DFT results

Formula & Case & Functional & Remark & r$_{void}$ (largest void, to the closest nucleus) at 24% applied strain [Å] & Maximum interatomic lateral slip at 24% strain [Å] \\
\hline
Th solute occupying a host-atom site in the Σ5 (210)/[001] symmetric tilt GB of fcc Ir & GB area per Th atom 0.17 nm², pulled perpendicular to the GB at 0 K with Poisson contraction suppressed, GBs spaced 13 Å apart in a 30-site bicrystal of minimum transverse size 3.9 Å, strain referred to the length L$_0$ of the pure bicrystal & r2SCAN meta-GGA & not fully relaxed & 3.0 & 2.1 \\